formula, symmetry, system, method, result
PdAu3Ag, "P3m1, No. 156", on the lattice of PdAu3In, optB88-vdW, DOS near E_F (about ±0.2 eV) 0.331 states/eV per atom
La2C2IBr, -, free-standing 2D crystal, GGA-PBE, E_form -1.12 eV/atom
Li2O, "Fm-3m, No. 225", +2.4% biaxial strain in the (001) plane, rigid-ion Morse (force field), strain energy 4.853 meV per atom; mean biaxial stress (tension positive) 3.885 GPa
In2GaAlSb4, "P-4m2, No. 115", -1.2% biaxial strain in the (001) plane, PBE0@PBE, computed VBM–CBM gap 1.48 eV